## rhombohedral perovskite BiAlO<sub>3</sub>
r²SCAN results
cell volume per atom: 11.1 Å^3/atom

## hexagonal RhZn<sub>2</sub>Al<sub>6</sub> (space group P-62m)
HISS results
bulk modulus: 98 GPa

## orthorhombic Ta<sub>5</sub>Sn (space group Cmmm)
rVV10 results
ΔH<sub>f</sub>: 0.02 eV atom⁻¹

## monoclinic GaAl<sub>2</sub>B<sub>2</sub>N<sub>5</sub> (space group Cm)
GGA-PBEsol results
remark: doubtful
directionally averaged hole effective mass (harmonic mean): 0.830 m_0